Calculated properties

According to PBEsol, trigonal Co8NbTiW2 in P3m1 ((11-20) in-plane biaxial strain of +2.25%) has a mean density of states in a window of roughly ±0.4 eV centred on EF of 1.526 states/eV per atom, a spin polarization near the Fermi level of -3.81 %, a largest on-site spin moment of 0.455 Bohr magnetons, an elastic strain energy of 17.20 meV/atom and a half-trace of the in-plane stress tensor (compression negative) of 10.22 GPa.